DD-RSH-CAM run on Ge4Se3S (P-1), Mg at an interstitial site (Mg_i), alloy with an ordered atomic arrangement finished: nearest-neighbour Mg–S distance, charge state +2 = 2.39 angstrom